Calculated properties

InSbSe (Pnma) (carriers: electrons, per-atom: 0.05) was studied in DFT-r2SCAN, where its superconducting temperature with 0.05 electrons per atom in r2SCAN equals 4.5 K, its superconducting temperature by anisotropic theory with 0.05 electrons per atom in r2SCAN equals 5.0 K, its electron-phonon coupling λ with 0.05 electrons per atom in r2SCAN equals 0.86 and its logarithmic mean energy of the phonons that couple with 0.05 electrons per atom in r2SCAN equals 7.4 meV. Within strained cells' stresses (r²SCAN+rVV10), alpha-nitrate of potash is found to have a longitudinal modulus, as AMSET was given it of 36 GPa. Within r²SCAN, of the electrons alone, at long wavelengths, AlSb(BO3)2 (R-3) is found to have a birefringence of 0.126 and a refractive index of 2.035. BaH(OH) (P4/nmm) was studied in DD-r²SCANH with spin-orbit coupling, where its excess of the least direct gap over the band gap by DD-r2SCANH equals 0.00 eV.